Task: estimate the DFT (r2SCAN) result for orthorhombic TlCrSi$_2$O$_6$ (space group C222).
Answer: largest spin moment on one atom 2.760 μB